Task: estimate the LDA result for Mo3RhPt2 (P4/mmm).
Answer: calculated band gap Eg 0.00 eV

Q: What does AM05 give for MgY2Ni (Cmmm)?
A: The calculated band gap Eg is 0.00 eV.

Q: What does HSEsol give for TiAu5 (Cmmm, No. 65) (at 20 GPa)?
A: The calculated band gap Eg is 0.00 eV.

Task: estimate the PBEsol+SOC result for MnZnCl2 (C2/m, No. 12) (on the lattice of MnHgCl2).
Answer: calculated band gap Eg 0.00 eV

Q: What does HSE06 give for RbKTl2S2 (Pm, No. 6)?
A: The calculated band gap Eg is 2.20 eV.

Q: What does r2SCAN give for Ta2AgCu5 (P4/mmm, No. 123)?
A: The calculated band gap Eg is 0.00 eV.

Experimentally, MgO (magnesia, Fm-3m) has a band gap of 7.8 eV.
Task: estimate the HISS result for magnesium monoxide (P4_2/mnm, No. 136).
Answer: calculated band gap Eg 6.08 eV

Q: What does evGW@r2SCAN give for LaAlTe2 (Pm, No. 6)?
A: The calculated band gap Eg is 0.97 eV.